the gas-phase dissociative ionization e⁻ + Pt(MeCp)HMe2 → PtHMe2⁺ + MeCp + 2 e⁻ by B2GP-PLYP-D3(BJ)//ωB97X-D3(BJ) (remark: not checked against measurements) -> thermodynamic threshold energy at 0 K 10.42 eV
otherwise H-saturated diamond(001)-2×1 slab, reaction H(g) + SiH3* → SiH2* + H2(g) (abstraction by a radical) at a surface C atom, H adsorbed on a neighbouring C atom, 1.01 nm² slab cell by HSE06-D3(BJ)//r²SCAN+rVV10 (remark: not checked against measurements) -> adsorption energy before reaction (negative if bound) 0.00 eV, energy of reaction between isolated reactants and isolated products -0.60 eV, ΔE_rxn from the separated reactants to the adsorbed products, prior to desorption -0.67 eV, energy required to desorb the gaseous product 0.07 eV
Si40O40N18C10H14 model of amorphous SiOCN with 11 at.% hydrogen, reaction Si-O + H2S → Si-SH + H-O of one molecule with one Si-O bond, scission of a representative 1.62 Å bond, with 3 O and 1 N around the attacked silicon and 2 Si subtending 120° at the leaving oxygen by r²SCAN on r²SCAN+rVV10 geometries (remark: not checked against measurements; the glass is a bond-switching model) -> insertion energy of the intact molecule from the gas phase to a site beside the bond in the empty glass -0.10 eV
amorphous In-Ga-Zn-O (In:Ga:Zn = 3:1:1), Ga atom (bonded to 4 O; 2.70 Å from the defect) at interstitial H (charge -1; as a hydroxyl; nearest metals Zn at 2.5 Å, Ga at 2.7 Å, In at 2.7 Å, Zn at 2.7 Å and In at 2.9 Å) by DFT (r2SCAN) (remark: such values missed their lab check; a learned potential made the glass; it may ionize in a larger cell; metals trap two of the electrons, and in HSE06 such forms are almost never as stable as charge +1; the sign means little, as η is near 1) -> ⁷¹Ga NMR quadrupolar coupling parameter C_Q -11.4 MHz, EFG asymmetry parameter η 0.99